Simulation summary

Crystal; System; Functional; Remark; Initial-state O 1s binding-energy shift from the perfect crystal (one atom 1.1 Å from the defect's centre) [eV]; Initial-state O 1s binding-energy shift from the perfect crystal (one atom 2.0 Å from the defect's centre) [eV]; Initial-state O 1s binding-energy shift from the perfect crystal (one atom 2.3 Å from the defect's centre) [eV]; Initial-state O 1s binding-energy shift from the perfect crystal (one atom 2.7 Å from the defect's centre) [eV]; Initial-state O 1s binding-energy shift from the perfect crystal (one atom 3.0 Å from the defect's centre) [eV]; Initial-state O 1s binding-energy shift from the perfect crystal (one atom 3.3 Å from the defect's centre) [eV]
m-hafnium(IV) oxide; Ba–Ti defect pair (Ba(Hf)–Ti(Hf)), charge -2; DFT (r2SCAN); such values missed their lab check; -0.21; 0.01; 0.09; -0.73; -0.34; -0.64